Calculated properties

Formula & System & Functional & Remark & Energy of segregation from the slab's innermost layers (negative when energetically favourable) [eV per La] \\
\hline
a free-standing (101) film of 6 cation layers cut from tetragonal (P42/nmc) HfO2 & indexed on a 3.6 × 3.6 × 5.2 Å cell, 1×2 cell, bare, doped with 2 La for Hf and 1 O vacancy per 89 Å² cell, dopants in the outermost cation layer & r2SCAN on r2SCAN+rVV10 geometries & the same calculation in r2SCAN+rVV10 missed its lab check; the doped film is only metastable; the doped film is only metastable with the dopants in the middle & -1.881 \\